Simulation summary

Calculations on NaNi3O6 (space group C2/m) (element: Ni) with PBEsol+U+V (U and V by linear response) yield a PBEsol+U+V band gap of 1.27 eV.